First-principles data

- ordered Si$_{0.3}$Ge$_{0.7}$ (No. 8): optB88-vdW hole mass (harmonic mean over directions) 0.061 m_e
- CaPbZr2O6 (Amm2): GGA-PBE calculated band gap 3.3 eV
- niobium tungsten silicide (NbWSi) (No. 189): PET-OMat-S (machine-learned potential) lowest optical phonon at the zone centre (negative if imaginary) 69.18 cm⁻¹
- ordered Ga$_{0.5}$Al$_{0.5}$Sb (No. 8), Cm order with 56% unlike pairs: PET-MAD-S 1.6 (machine-learned potential) volume 29 Å³ per atom